formula & symmetry & functional & electronic density of states near the Fermi level (within about 0.4 eV) [states/eV per atom] & mixing energy relative to RhNiSi4 and RhNiGe4 in the R-3m structure [meV per atom] \\
\hline
RhNiSi2Ge2 & No. 8 & DFT (r2SCAN) & 0.268 & 38.56 \\